Calculations on Sr$_2$MgNiSn$_6$ [P-3m1, No. 164] with r2SCAN yield an optical reflectivity R at 450 nm of 60 %, an optical reflectivity R at 550 nm of 58 %, an optical reflectivity R at 633 nm of 62 % and an optical reflectivity R at 650 nm of 62 %.
Calculations on Cd$_2$P$_6$O$_{17}$ [P2$_1$/c, No. 14] with r2SCAN yield an average electron effective mass of 0.56 m_e.
Calculations on CsK$_2$(O$_2$)$_3$ [P6/mmm, No. 191] with r2SCAN yield a Cs 5p orbital occupancy per atom of 5.9, a centre of gravity of the occupied Cs 5p states with respect to the top of the valence band of -8.80 eV, a K 3p orbital occupancy per atom of 6.0, a centre of gravity of the occupied K 3p states with respect to the top of the valence band of -13.47 eV, an O 2p orbital occupancy per atom of 4.2 and a centre of gravity of the occupied O 2p states with respect to the top of the valence band of -4.50 eV.
With r2SCAN, we obtain for LaPtAuSn$_2$ [P4/nmm, No. 129] a N(E$_F$) with SOC of 0.35 per eV per atom.
Calculations on Na3WO4Cl [P4/nmm] with r2SCAN with spin–orbit coupling yield a band gap E$_g$ including spin-orbit coupling (r2SCAN) of 5.28 eV.
With r2SCAN, we obtain for SrPt$_2$Cu$_3$ [P6/mmm, No. 191] a formation energy from the elements of -0.38 eV atom⁻¹.
Calculations on AgSnSeS [P4mm, No. 99] with r2SCAN+rVV10 yield a wavelength of the reflectance dip of 600 nm and a reflectance at the dip minimum of 17 %.
Calculations on Y$_2$Ni$_3$Cu$_4$ [Fmmm, No. 69] with r2SCAN yield a lightness in the CIE L*a*b* color space of 78, a CIE a* of 3, a b* of 2 and a metric chroma C*$_{ab}$ of 3.
With r2SCAN+U+rVV10, we obtain for Rb2VCl3F [Immm] a net spin moment of 0.00 μB/atom.
Calculations on CoZn$_8$ [I4/mmm, No. 139] with r2SCAN yield a modulus of elasticity in shear of 29.6 GPa, a Young's modulus (Y) of 81.1 GPa, a Poisson's ratio of 0.37, a density of 8.00 g/cc, a bulk modulus of 103 GPa and an A^U of 7.4.
Calculations on Hf4GaSi [P4/mcc] with r2SCAN yield an electric field gradient V$_{zz}$ at Hf of -7.76 ×10²¹ V/m², an asymmetry parameter of the electric field gradient at Hf of 0.87, an unsigned quadrupole coupling constant (QCC) of Hf of 632 MHz, a highest Hf NQR frequency of 124 MHz, an electric field gradient V$_{zz}$ at Ga of 7.10 ×10²¹ V/m² and an asymmetry parameter of the electric field gradient at Ga of 0.00.
Calculations on TlSc(SO4)2 [P-3m1] with r2SCAN yield an electron DOS effective mass of 2.4 m_e, a N$_c$ at 300 K of 9.5e+19 cm^-3, an E$_{CB2}$ − E$_{CB1}$ of 0.25 eV, a m$_h$ of 4.1 m_e, a m$_{dh}$* of 14 m_e and a hole effective density of states (Nv) at 300 K of 1.4e+21 cm^-3.
With r2SCAN, we obtain for Ti6BiSb [Amm2] a formation energy from the elements of -0.29 eV atom⁻¹.
With r2SCAN+rVV10 shifted to the HSE06 gap, we obtain for Cs$_2$S$_2$ [P4$_1$2$_1$2, No. 92] a refractive index for 589 nm light polarised normal to the c axis of 1.87 and an index of refraction for c-polarized light (589 nm) of 1.85.
Calculations on Fe$_6$NiGe [C2/m, No. 12] with r2SCAN yield an average QTAIM charge of Fe of 0.13 e, an average QTAIM charge of Ni of -0.39 e and an average QTAIM charge of Ge of -0.41 e.
Calculations on AcMgGeI [R-3m, No. 166] with r2SCAN+rVV10 yield an electron DOS effective mass of 1.4 m_e, a N$_c$ at 300 K of 4e+19 cm^-3, an E$_{CB2}$ − E$_{CB1}$ of 0.15 eV, a m$_h$ of 3.1 m_e, a m$_{dh}$* of 5.1 m_e and a hole effective density of states (Nv) at 300 K of 2.9e+20 cm^-3.
With HSE06, we obtain for C6H8MnO4S2 [P21212] a calculated lowest direct bandgap of 4.98 eV.
Calculations on ordered Cs$_{1.5}$Rb$_{0.5}$WS$_4$ [P-3m1, No. 164] with r2SCAN+rVV10 yield an energy spacing of the two uppermost valence bands of 0.00 eV.
Calculations on CsCr(AsO$_4$)$_2$ [C2/m, No. 12] with r2SCAN+U yield an As–O nearest-neighbor distance of 1.63 angstrom, a Cr–O nearest-neighbor distance of 1.85 angstrom and a Cs–O nearest-neighbor distance of 3.07 angstrom.
Calculations on BaAu$_4$Al$_4$ [I4/m, No. 87] with r2SCAN yield an average QTAIM charge of Ba of 1.39 e, an average QTAIM charge of Au of -2.15 e and an average QTAIM charge of Al of 1.81 e.
Calculations on Ba3Ti4Ta4O21 [C2/c] with r2SCAN yield a hole eff. mass (2° from a) of 3.0 m_e, a m*$_h$,b of 3.1 m_e and a valence-band hole effective mass at an angle of 2° to the reciprocal axis c* of 21 m_e.
Calculations on Na2CdPb [F-43m] with r2SCAN yield a C$_{11}$ of 39.6 GPa, a C$_{12}$ of 22.4 GPa and a C$_{44}$ of 23.6 GPa.
With r2SCAN, we obtain for La$_2$PtCuGe$_4$ [Amm2, No. 38] a mean atoms-in-molecules (AIM) basin volume for La of 22.3 Å3, a mean atoms-in-molecules (AIM) basin volume for Pt of 23.1 Å3, a mean atoms-in-molecules (AIM) basin volume for Cu of 15.1 Å3 and a mean atoms-in-molecules (AIM) basin volume for Ge of 20.7 Å3.
Calculations on Sc4SbPTe2 [P2/m] with r2SCAN yield a mean imaginary part of the interband dielectric function from 800 to 2500 nm of 7.6.